{"compound": "otherwise clean GaAs(001)-β2(2×4)", "system": "reaction Ga(CH3)2* → GaCH3* + CH3(g) (desorption of a radical) at a surface As atom at the trench's edge, 2.55 nm² cell", "method": "r2SCAN+rVV10", "length of the Ga-C bond before it breaks [Å]": 1.95}